DFT results

C14H14Br2NbO4 (C2/c, monoclinic) by r2SCAN+rVV10 shifted to the HSE06 gap → refractive index at long wavelengths 1.86, electronic permittivity 3.45, refractive index at 589 nm 2.01, birefringence at long wavelengths 0.058, birefringence at 589 nm 0.162, onset of direct absorption at 1 per μm 2.12 eV